r2SCAN+rVV10 gives the reaction N-Zr(NEtMe)3* + NH3 + NH3 → N-Zr(NH2)(NEtMe)2* + HNEtMe + NH3 (co-reactant's ligand exchange; following N-H* + Zr(NEtMe)4 → N-Zr(NEtMe)3* + HNEtMe; the grafted Zr is bonded to one NH and one NH2 of the surface) on β-Si3N4(0001) with 6.0 NH2 and 6.0 NH per nm² (1.50 nm² cell) (remark: this method missed its lab check on barriers; a higher saddle may lie on the way) an energy barrier relative to the adsorbed reactants of 1.31 eV, a transition-state energy relative to the separated reactants of 0.26 eV and a reverse barrier height measured from the adsorbed product state of 0.66 eV.